{"formula": "ZrPtGe", "sg": "F-43m", "xc": "r²SCAN", "density [g/cm³]": 10.16, "formation energy ΔE_cp relative to the most competing phases [meV per atom]": -225, "E_coh [eV per atom]": 6.20}
{"formula": "Li2CaLuMgAlN4", "sg": "P21/c", "xc": "r²SCAN", "net magnetic moment μ [μ_B/atom]": 0.00}
{"formula": "Ag3InF6", "sg": "P-31c", "xc": "r²SCAN+rVV10", "density [g/cm³]": 6.35, "formation energy ΔE_cp relative to the most competing phases [meV per atom]": 59, "E_coh [eV per atom]": 3.55}
{"formula": "Mg2Si2As3P", "sg": "C2", "xc": "G₀W₀@r²SCAN (with r²SCAN's spin-orbit coupling added)", "smallest direct bandgap in single-shot GW (G₀W₀) with spin–orbit effects [eV]": 2.11, "calculated offset of the smallest direct gap above the band gap in G0W0 with SOC [eV]": 0.00}
{"formula": "Cu5CdSi8O20(OH)4", "sg": "P-1", "xc": "r²SCAN+U+rVV10", "shear modulus [GPa]": 28, "Young's modulus of elasticity [GPa]": 75}
{"formula": "ScGe3", "sg": "Cmcm", "xc": "r²SCAN", "density [g/cm³]": 5.91, "formation energy ΔE_cp relative to the most competing phases [meV per atom]": 63, "E_coh [eV per atom]": 4.30, "total DOS at the Fermi energy [per eV per atom]": 0.31}
{"formula": "Co2IrPd7", "sg": "P4/mmm", "xc": "r²SCAN", "formation energy ΔE_cp relative to the most competing phases [meV per atom]": 32, "total DOS at the Fermi energy [per eV per atom]": 1.09}
{"formula": "Ca4Lu2O7", "sg": "R-3m", "xc": "r²SCAN", "net magnetic moment μ [μ_B/atom]": 0.00}